GGA-PBEsol gives TiTa<sub>3</sub>Si<sub>2</sub> (No. 42) (+1% biaxial strain in the (001) plane) a cell volume per atom of 15.8 Å^3/atom.